First-principles data

Crystal & Case & Method & Remark & Result \\
\hline
(101)-oriented alpha-cristobalite SiO2 with 4.9 Q3 Si-OH surface sites per nm² & band of the Si-O stretch of O bonded to Mg and Si (one mode per cell) at the reacting site after the step Mg-O-H* + Hf(NMe2)4 → Mg-O-Hf(NMe2)3* + HNMe2 (earlier: MgCp2 binds at O-H and loses Cp as CpH, then H2O replaces the grafted group's Cp with OH, releasing CpH), lateral cell size 1.6 nm² & GGA-PBEsol & the product may have lower forms & mean length of the stretching bonds 1.579 Å \\
a-InGaZnO4 (6.9 OH/nm²) & band of the N-H stretch of hydrogen-bonded NH bonded to C and Si (one mode per cell) at the reacting site before the step O-SiH2(NHtBu)* + H2O → O-SiH2(OH)* + tBuNH2 (earlier: SiH2(NHtBu)2 binds at O-H and loses NHtBu as tBuNH2), lateral cell size 1.2 nm² & rev-vdW-DF2 & one small patch, and a learned potential made the glass & mean length of the stretching bonds 1.035 Å \\
H-terminated Si(110) (apart from the reaction site) & band of the antisymmetric Sn-Cl stretch of Cl bonded to Sn (2 modes per cell) at the reacting site after the step SnCl4(g) → SnCl3* + Cl* (at two bonded surface atoms (bare Si and bare Si)), lateral cell size 1.3 nm² & rev-vdW-DF2 & the product may have lower forms & mean length of the stretching bonds 2.364 Å \\
bare Ru(0001) surface & band of the symmetric Ru-Ti stretch of Ti bonded to two Cl and four Ru (mixed with the symmetric Ti-Cl stretch of Cl bonded to Ru and Ti; one mode per cell) at the reacting site before the step TiCl2* → TiCl* + Cl* (earlier: TiCl4 dissociates at its bond to Cl, then the fragment gives Cl to the face), lateral cell size 1.0 nm² & r²SCAN+rVV10 & - & mean length of the stretching bonds 2.438 Å; Cartesian force constant between the bond's two atoms (along the bond) 4.4 eV/Å²; share of the named motion in the band 35 % \\